## m-ZrO$_{2}$, Ti–Sc complex (Ti$_\text{Zr}$–Sc$_\text{Zr}$), charge 0, spin 1/2, about C1 symmetry
hybrid DFT (HSE06) results
remark: a lower, rearranged state exists
spin population summed over all O atoms: 1.04 electrons
spin population summed over all Sc atoms: -0.01 electrons
spin population summed over all Ti atoms: 0.00 electrons
spin population summed over all Zr atoms: -0.03 electrons